First-principles data

## CoGa2 (space group P4/mmm)
r2SCAN+rVV10 results
shear modulus: 74 GPa
Young's modulus: 190 GPa